Computed values

compound & symmetry & case & theory & remark & result \\
\hline
CH2CNHCH2/Co(0001) & - & - & RPBE//rev-vdW-DF2 & the same calculation in rev-vdW-DF2 missed its lab check & formation energy (against CH4(g), NH3(g) and H2(g)) 5.03 eV \\
CH3CH* → CH2CH* + H* on the Si-terminated tetragonal MoSi2(112) surface & - & - & harmonic transition-state theory on rev-vdW-DF2 & this method missed its lab check on barriers & log10 of the forward rate constant in s⁻¹ (200 °C) 2.1; log10 of the forward rate constant in s⁻¹ (300 °C) 4.0; log10 of the forward rate constant in s⁻¹ (400 °C) 5.3; log10 of the backward rate constant in s⁻¹ (300 °C, per site at unit coverages) 2.8 \\
amorphous SiO2 with 4.1 OH/nm² & - & inhibitor layer of hexafluoroacetylacetone (enol) (bound by Hhfac + OH* → C5HO2F6* + H2O), A = 1.45 nm², θ = 0.7 molecules nm⁻² & r²SCAN+rVV10 & one patch of a glass that a learned potential made; the slab has a lower form; this layer may not form & highest occupied level of the slab (relative to vacuum) -7.91 eV; lowest unoccupied level of the slab (relative to vacuum) -4.55 eV \\
CNH2/W(110) & - & - & r²SCAN+rVV10//rev-vdW-DF2 & the same calculation in rev-vdW-DF2 missed its lab check & formation energy (against CH4(g), NH3(g) and H2(g)) 0.22 eV \\
shandite-type Rh3Pb2Se2 & - & structure optimized with r2SCAN & HSE06 + Boltzmann transport with a constant mean free path & the same calculation in r2SCAN missed its lab check; the mean Hall coefficient's sign depends on the scattering that is assumed & ordinary weak-field Hall coefficient at 295 K (negative if electron-like) (field along a) 5.30 ×10⁻¹⁰ m³/C; ordinary weak-field Hall coefficient at 295 K (negative if electron-like) (field along c) 3.04 ×10⁻¹⁰ m³/C; ordinary weak-field Hall coefficient at 295 K (negative if electron-like) (averaged over directions) 4.55 ×10⁻¹⁰ m³/C \\
CH3CHCH2/Mo(110) & - & - & RPBE//rev-vdW-DF2 & the same calculation in rev-vdW-DF2 missed its lab check & adsorption energy (negative if bound) -0.72 eV; formation energy (against CH4(g) and H2(g)) 2.32 eV \\
gaseous HfCl3(OAc) & - & name: (acetato)trichlorohafnium & ωB97X-D3(BJ) & - & zero-point energy 1.506 eV \\
atomic O adsorbed on Ru(0001) precovered with 3.9 O per nm² & - & 1.02 nm² cell & rev-vdW-DF2 & - & net Bader charge on the adsorbate -0.85 e; work function change on adsorption 0.17 eV; highest harmonic wavenumber of the adsorbate 491 cm-1 \\
pristine p(2×2)-reconstructed Si(100) with buckled dimers & - & O atom (bonded to H and C, and to Si of the surface) of intact adsorbed iPrOH, at a coverage of 0.85/nm² & HSE06 ΔSCF on r²SCAN+rVV10 geometries & - & core-level O 1s binding energy (from the vacuum level of the adsorbate-free surface, calibrated to one measured line) 539.72 eV \\
a vacancy of O at the 180° domain wall on (100) in polar orthorhombic (Pca21) HfO2 & - & with the tetragonal pattern kept and the polar layers in register, charge 0, defect at (0.25, 0.25, 0.25) of the non-polar parent's cell, 4-fold O site, one defect per 51 Å² of wall & HSE06 on r²SCAN+rVV10 geometries & not checked against measurements; the fixed cell favours places midway through a step & binding energy to the wall (positive if they attract) 0.026 eV \\
SiH2Br2 on unpassivated, bare Cu(111) & - & coverage 1.14 per nm², reacted: split into SiH2Br (on Cu) and Br (on Cu), 1 Br-Si bond opened & rev-vdW-DF2 & the same calculation in r2SCAN+rVV10 missed its lab check; other products may be lower & reactive adsorption energy from the gas (negative if exothermic) -1.37 eV \\
zincblende gallium arsenide & F-43m & H interstitial, in the q = +1 charge state & DFT (r2SCAN) & rough, as an atom is too loosely held to be harmonic & stretching force constant between H and As (the nearest As) 13.1 eV/Å²; stretching force constant between H and Ga (the nearest Ga) 1.0 eV/Å²; stretching force constant between H and Ga (the 2nd to 4th nearest Ga) 0.1 eV/Å²; stretching force constant between H and As (the 2nd to 4th nearest As) 0.5 eV/Å² \\
a shorted capacitor of wurtzite Al0.67Sc0.33N (0001) between N-ended NbN(111) electrodes & - & 8 cation planes thick, ordered alloy with zigzag chains of the rarer cation, rock-salt NbN strained to fit the film, abrupt single-domain model, at the interface that the polarization points toward & r²SCAN+rVV10 & not checked against measurements; the electrode is strained by up to 5.0%; an electrode reconstructed & areal density of contacts from the film's Al to the electrode's N 7.2 per nm²; shortest length of contacts from the film's Al to the electrode's N 1.91 Å; mean length of contacts from the film's Al to the electrode's N 1.92 Å; areal density of contacts from the film's Sc to the electrode's N 3.6 per nm²; shortest length of contacts from the film's Sc to the electrode's N 2.12 Å; mean length of contacts from the film's Sc to the electrode's N 2.12 Å \\
aluminum & Fm-3m & free-standing wire, 0.75 nm across and running along [111],, 19-atom repeat unit, axial transport at 300 K & DFT (r2SCAN) & not checked against measurements & ballistic conductance (Fermi level shifted by -0.2 eV) 2.59 G₀; ballistic conductance (Fermi level shifted by -0.1 eV) 2.92 G₀; ballistic conductance (Fermi level shifted by +0.1 eV) 4.65 G₀; ballistic conductance (Fermi level shifted by +0.2 eV) 3.35 G₀ \\
the second intermediate in the aqueous cleavage of the Si-Ge bond of SiH(OH)2-GeH3 (a cluster model of SiGe) by water & - & 3 further explicit waters, in pure water, associative path; at this point: with the bond broken and a new group on the center & ωB97M-V/SMD//B3LYP-D4 & - & intrinsic atomic orbital charge on the central Si 1.68 e; intrinsic atomic orbital charge on the leaving Ge -0.35 e \\
bilayer of WSSe (Se-W-S from the bottom) on WSe2 with its upper layer shifted 5/12 of the cell's long diagonal from AbA AcA stacking & - & sites lettered from the bottom, anions in capitals, strained to a common lattice, AbA BaB is at 1/3 & r²SCAN+rVV10 & not checked against measurements & energy relative to AbA BaB stacking 10.68 meV per unit cell; interlayer spacing between the facing atomic planes 3.347 Å; electrostatic potential step (vacuum above minus below) -701.7 mV \\
pair of neutral Sr and Pd atoms in vacuum & - & lowest state found, referenced to the free atoms & scalar-relativistic MP2 & not checked against measurements & interaction energy (1.8 Å apart) 1.879 eV; interaction energy (2 Å apart) -0.875 eV; interaction energy (2.2 Å apart) -1.810 eV \\
CdTe & F-43m & Mg on Cd's site at the coherent twin boundary on (111), a rotation twin, charge 0 & DFT (r2SCAN) & - & Bader charge of Mg (on the site nearest the fault plane) 1.60 e; distance from Mg to its nearest atom (on the site nearest the fault plane) 2.805 Å; Bader charge of Mg (far from the fault) 1.60 e; distance from Mg to its nearest atom (far from the fault) 2.802 Å; relaxation volume (far from the fault) -3.0 Å³ \\
gas-phase dissociation MnMe2⁻ → MnMe + CH3⁻ & - & - & ωB97M-V//ωB97X-D3(BJ) & not checked against measurements; a ground state's spin is unsure & dissociation energy at 0 K 3.39 eV \\
otherwise H-covered 4H-SiC(000-1) & - & reaction C2H2(g) → C2H2* (addition to dangling bonds; one C atom bonds to the bare site) at a bare C atom, H* on an C next to the site, 0.98 nm² cell & RPBE//r²SCAN+rVV10 & r2SCAN+rVV10 missed its lab check on barriers & activation barrier (from the adsorbed state) 0.42 eV; transition-state energy (relative to the separated reactants) 0.43 eV; reverse barrier 1.13 eV \\
cleavage of the GeF4–H2O bond in gas-phase GeF4(OH2) & - & - & r²SCAN-D4//ωB97X-D3(BJ) & not checked against measurements & bond dissociation energy at 0 K 0.35 eV \\
low-density a-InGaZnO4 (ρ = 4.75 g/cm³) & - & Zn atom (bonded to 4 O; 2.26 Å from the defect) at an O vacancy holding one H (charge -1; as H on metal; the missing O was bonded to 1 In, 1 Ga and 2 Zn; nearest metals Zn at 1.7 Å, Ga at 2.0 Å, Zn at 2.3 Å, In at 2.5 Å and Zn at 3.2 Å) & HSE06 on r²SCAN geometries & such values missed their lab check; a learned potential made the glass; it may ionize in a larger cell; metals trap two of the electrons, and in HSE06 such forms are almost never as stable as charge +1 & quadrupole coupling C_Q of ⁶⁷Zn 21.3 MHz \\
Ti2Cd & I4/mmm & r2SCAN structure & DFT (PBEsol) & - & product ρλ of resistivity and mean free path (constant mean free path, along a) 15.2 ×10⁻¹⁶ Ω m²; product ρλ of resistivity and mean free path (constant mean free path, along c) 27.7 ×10⁻¹⁶ Ω m²; product ρλ of resistivity and mean free path (constant mean free path, from the conductivity's mean over directions) 17.9 ×10⁻¹⁶ Ω m² \\
5-layer stack of WSe2 in AbA CaC BcB CaC AbA stacking & - & stacking written from the bottom layer up, anion sites capitalized & rev-vdW-DF2 & not checked against measurements & mean electrostatic potential at layer 2's atoms minus layer 1's (from the bottom) 62.1 mV; mean electrostatic potential at layer 3's atoms minus layer 2's (from the bottom) 52.1 mV; mean electrostatic potential at layer 4's atoms minus layer 3's (from the bottom) -52.1 mV; mean electrostatic potential at layer 5's atoms minus layer 4's (from the bottom) -62.1 mV \\
hydrogenated a-SiCN containing 39 atom % H (Si36N22C28H54 supercell) & - & reaction Si-C + HCl → Si-Cl + H-C of one molecule with one Si-C bond, at one 1.89 Å bond picked for a low transition state and for a low product, with the attacked Si bonded to 1 H, 1 N and 2 C, and the leaving C to 1 H and 3 Si at angles of 90°, 110° and 146° to the bond & r²SCAN+rVV10 & not checked against measurements; the glass is a bond-switching model & energy of the molecule beside the bond before it reacts (relative to the free gas and the empty glass) -0.45 eV \\
bare, unpassivated (110) RuAl & - & surface Ru atom (bonded to 6 Al and 4 Ru, and to Zr of the adsorbate; 0.2 Å below the adsorbate-free surface's top heavy atom) beside intact adsorbed ZrCl4, at a coverage of 1.00/nm² & r²SCAN+rVV10 & - & shortest bond length Ru-Al 2.51 Å; longest bond length Ru-Al 2.62 Å; shortest bond length Ru-Ru 2.81 Å; longest bond length Ru-Ru 2.95 Å; bond length Ru-Zr (to the adsorbate) 2.31 Å \\
non-crystalline La2O3 & - & reaction La-O + HF → La-F + H-O of one molecule with one La-O bond, at one 2.39 Å bond picked for a low transition state and for a low product, with the attacked La bonded to 6 O, and the leaving O to 3 La at angles of 105° and 106° to the bond, in the product & r²SCAN+rVV10 & a learned potential made the glass; other bonds change too; the molecule falls apart with no barrier; the attacked bond doesn't fully break & Bader charge of the attacked La 2.14 e; Bader charge of the leaving O -1.41 e; Bader charge of the molecule's F -0.83 e; Bader charge of the transferred H 0.64 e \\
gaseous CHFBrI & - & name: bromofluoroiodomethane & ωB97X-D3(BJ) & - & Br-C-I angle 112 degrees; F-C-H angle 109 degrees; F-C-I angle 110 degrees; H-C-I angle 108 degrees \\
HfO2:Si (Pca2₁, Si on 6.25% of cation sites) & - & (111) film, +2% biaxial strain, Hf30Si2O64 SQS cell, homogeneous polarization switching with polar and spacer layers interchanged & r²SCAN+rVV10 & the polar phase is strongly distorted; another path to the same state is lower & volume per cation site (at the transition state) 34.55 Å³; theoretical band gap (at the transition state) 5.26 eV \\
ZrO2:Yb (Pca2₁, 12.5% cation-site substitution, 3.12% of O sites vacant for charge balance) & - & zero stress, one Zr28Yb4O62 special quasirandom structure (SQS) & DFT (LDA) & not checked against measurements; the polar phase is strongly distorted; uncertain, as one strain is very soft; the atoms moved further after the cell was relaxed, which leaves some stress & Hill bulk modulus 207 GPa; Hill shear modulus 79 GPa \\
CaZn2Si2 & I4/mmm & structure optimized with r2SCAN & HSE06 + Boltzmann transport with a constant mean free path & the same calculation in r2SCAN missed its lab check & apparent carrier density from the size of the mean Hall coefficient at 295 K 3.95 ×10²² cm⁻³; Hall mobility at 295 K per nm of mean free path 0.588 cm²/(V s) \\
tantalum & Im-3m & under isotropic tensile stress & DFT (r2SCAN) & - & hydrostatic tensile stress (at 0.8% mean linear strain) 4.63 GPa; hydrostatic tensile stress (at 2% mean linear strain) 10.8 GPa; hydrostatic tensile stress (at 4% mean linear strain) 19.3 GPa; hydrostatic tensile stress (at 6% mean linear strain) 25.7 GPa \\